DFT results

Calculations on Fm-3m Ni(111) on Fm-3m Li2O(111) with r2SCAN+rVV10 with HSE06 band edges (remark: this method failed a lab check: a barrier's change between two metals on one substrate) yield an electron injection barrier of 4.75 eV and a hole injection barrier of 1.92 eV.
Calculations on rock-salt NdS(100)/tetragonal Cu<sub>2</sub>WS<sub>4</sub>(001) with r2SCAN+rVV10 with HSE06 band edges (remark: this method failed a lab check: a barrier's change between two metals on one substrate; 4f levels left out) yield an electron injection barrier of 0.339 eV and a hole injection barrier of 1.96 eV.
With r2SCAN+rVV10 with HSE06 band edges, we obtain for the W(100)/1L-PtTe<sub>2</sub> junction (remark: the sheet didn't stay whole; this method failed a lab check: a barrier's change between two contacts, against spectra) an electron injection barrier of 1.26 eV and a hole injection barrier of -0.605 eV.
Calculations on P63/mmc Zr(10-10) on Pnna GeAsSe(001) with r2SCAN+rVV10 with HSE06 band edges (remark: this method failed a lab check: a barrier's change between two metals on one substrate) yield an electron injection barrier of 1.12 eV and a hole injection barrier of 1.16 eV.
Calculations on Pnma Ir3Si4(100) on Pnma SrHfO3(010) with r2SCAN+rVV10 with HSE06 band edges (remark: this method failed a lab check: a barrier's change between two metals on one substrate) yield an electron injection barrier of 1.30 eV and a hole injection barrier of 4.45 eV.
With r2SCAN+rVV10 with HSE06 band edges, we obtain for Fm-3m Cu(110) on R-3c LaAlO3(10-14), fit 2 (remark: this method failed a lab check: a barrier's change between two metals on one substrate) an electron injection barrier of 1.43 eV and a hole injection barrier of 3.81 eV.
With r2SCAN+rVV10 with HSE06 band edges, we obtain for cubic Fe(110)/cubic Rb<sub>2</sub>Se(110) (remark: this method failed a lab check: a barrier's change between two metals on one substrate) an electron injection barrier of 0.184 eV and a hole injection barrier of 2.45 eV.
Calculations on P63/mmc Hf(0001) on P-3m1 La2O2S(0001), fit 2 with r2SCAN+rVV10 with HSE06 band edges (remark: this method failed a lab check: a barrier's change between two metals on one substrate) yield an electron injection barrier of 0.687 eV and a hole injection barrier of 3.40 eV.
With r2SCAN+rVV10 with HSE06 band edges, we obtain for C49 ZrSi<sub>2</sub>(001)/rhombohedral LiNbO<sub>3</sub>(11-20) (remark: this method failed a lab check: a barrier's change between two metals on one substrate) an electron injection barrier of 0.594 eV and a hole injection barrier of 4.44 eV.
Calculations on Cu(111) on ZrO2(001) (baddeleyite structure) with r2SCAN+rVV10 with HSE06 band edges yield an electron injection barrier of 1.27 eV. In experiments on Cu on ZrO2, the Schottky barrier for electrons is 3.25 eV (ALD film on (100) Si, internal photoemission).
Calculations on Pm-3m YB6(110) on P-3m1 La2O2S(01-11) with r2SCAN+rVV10 with HSE06 band edges (remark: this method failed a lab check: a barrier's change between two metals on one substrate) yield an electron injection barrier of 1.41 eV and a hole injection barrier of 2.68 eV.
With r2SCAN with HSE06 band edges, we obtain for Cd on top of CdSe(0001) (remark: this method failed a lab check: a barrier's change between two contacts on one III–V crystal; this method failed a lab check: a barrier's change between two nitrides or other such compounds on Si or Ge) an electron injection barrier of -0.0890 eV and a hole injection barrier of 1.50 eV.
Calculations on CoSi<sub>2</sub> on top of GaP(110) with r2SCAN with HSE06 band edges (remark: this method failed a lab check: a barrier's change between two contacts on one III–V crystal; this method failed a lab check: a barrier's change between two nitrides or other such compounds on Si or Ge) yield an electron injection barrier of 1.33 eV and a hole injection barrier of 0.902 eV.
With r2SCAN+rVV10 with HSE06 band edges, we obtain for cubic YP(100)/InSe(0001) [P6<sub>3</sub>/mmc] (remark: this method failed a lab check: a barrier's change between two metals on one substrate) an electron injection barrier of -0.277 eV and a hole injection barrier of 1.40 eV.
Calculations on C15 NdMg<sub>2</sub>(110)/rhombohedral AlF<sub>3</sub>(11-20) with r2SCAN+rVV10 with HSE06 band edges (remark: this method failed a lab check: a barrier's change between two metals on one substrate; 4f levels left out) yield an electron injection barrier of 2.10 eV and a hole injection barrier of 8.64 eV.
Calculations on Pbcn W2C(010) on I-42d CaGeN2(100) with r2SCAN+rVV10 with HSE06 band edges (remark: this method failed a lab check: a barrier's change between two metals on one substrate) yield an electron injection barrier of 2.21 eV and a hole injection barrier of 1.80 eV.
With r2SCAN+rVV10 with HSE06 band edges, we obtain for cubic YSb(100)/tetragonal BPO<sub>4</sub>(100) (remark: this method failed a lab check: a barrier's change between two metals on one substrate) an electron injection barrier of 1.06 eV and a hole injection barrier of 8.58 eV.
Calculations on I4/m Hf5Te4(100) on R-3c Ga2O3(01-12) with r2SCAN+rVV10 with HSE06 band edges (remark: this method failed a lab check: a barrier's change between two metals on one substrate) yield an electron injection barrier of 0.606 eV and a hole injection barrier of 4.03 eV.
With r2SCAN+rVV10 with HSE06 band edges, we obtain for tetragonal TiAlN<sub>2</sub>(001) [rock salt (100)]/ferroelectric orthorhombic ZrO<sub>2</sub>(110) (remark: this method failed a lab check: a barrier's change between two metals on one substrate) an electron injection barrier of 1.16 eV and a hole injection barrier of 4.34 eV.
With r2SCAN+rVV10 with HSE06 band edges, we obtain for hexagonal Pd<sub>2</sub>Si(10-10)/zircon-type GdVO<sub>4</sub>(100) (remark: this method failed a lab check: a barrier's change between two metals on one substrate; 4f levels left out) an electron injection barrier of 0.400 eV and a hole injection barrier of 4.06 eV.
Calculations on antifluorite Rh<sub>2</sub>P(100)/cubic InAs(100) with r2SCAN+rVV10 with HSE06 band edges (remark: this method failed a lab check: a barrier's change between two metals on one substrate) yield an electron injection barrier of -0.00225 eV and a hole injection barrier of 0.293 eV.
Calculations on V on top of SiGe(001) with r2SCAN with HSE06 band edges yield an electron injection barrier of 0.616 eV and a hole injection barrier of 0.419 eV.
Calculations on monolayer PtS2 on TiC(100) with r2SCAN+rVV10 with HSE06 band edges (remark: this method failed a lab check: a barrier's change between two contacts, against spectra) yield an electron injection barrier of 0.695 eV and a hole injection barrier of 1.96 eV.
Calculations on CuAu(101) on Cu2O(111) (cuprite structure) with r2SCAN+rVV10 with HSE06 band edges yield an electron injection barrier of 1.11 eV.
Calculations on delafossite PtCoO<sub>2</sub>(0001)/hexagonal Li<sub>3</sub>As(0001) with r2SCAN+rVV10 with HSE06 band edges (remark: this method failed a lab check: a barrier's change between two metals on one substrate) yield an electron injection barrier of 1.08 eV and a hole injection barrier of -0.00188 eV.
With r2SCAN+rVV10 with HSE06 band edges, we obtain for the Ag(001)–HfO<sub>2</sub>(110) (polar orthorhombic hafnia structure) interface an electron injection barrier of 2.81 eV.
Calculations on hexagonal Sr(0001)/β-PbF<sub>2</sub>(111) with r2SCAN+rVV10 with HSE06 band edges (remark: this method failed a lab check: a barrier's change between two metals on one substrate) yield an electron injection barrier of 0.876 eV and a hole injection barrier of 4.55 eV.
With r2SCAN+rVV10 with HSE06 band edges, we obtain for Pm-3m MgAu(110) on F-43m ZnTe(110) (remark: this method failed a lab check: a barrier's change between two metals on one substrate) an electron injection barrier of 1.10 eV and a hole injection barrier of 0.931 eV.
With r2SCAN+rVV10 with HSE06 band edges, we obtain for fcc Au(100)/tetragonal HgCdTe<sub>2</sub>(001) [zincblende (100)] (remark: this method failed a lab check: a barrier's change between two metals on one substrate) an electron injection barrier of -0.274 eV and a hole injection barrier of 0.707 eV.
With r2SCAN+rVV10 with HSE06 band edges, we obtain for WC-type MoP(0001)/hexagonal CaIn<sub>2</sub>P<sub>2</sub>(0001) (remark: this method failed a lab check: a barrier's change between two metals on one substrate) an electron injection barrier of 1.16 eV and a hole injection barrier of -0.0174 eV.
Calculations on hexagonal WN(10-10)/orthorhombic LaYO<sub>3</sub>(100) with r2SCAN+rVV10 with HSE06 band edges (remark: this method failed a lab check: a barrier's change between two metals on one substrate) yield an electron injection barrier of 3.25 eV and a hole injection barrier of 3.11 eV.
With r2SCAN+rVV10 with HSE06 band edges, we obtain for monolayer TiS3 on Pd(100) (remark: this method failed a lab check: a barrier's change between two contacts, against spectra) an electron injection barrier of 0.301 eV and a hole injection barrier of 0.815 eV.